{"compound": "Cs2PbSnCl6", "space_group": "P4/mmm", "method": "PET-OMat-S (machine-learned potential)", "cell volume per atom [Å³/atom]": 37}
{"compound": "Ga3AlP2Sb2", "space_group": "Amm2", "method": "PBE", "cell volume per atom [Å³/atom]": 25}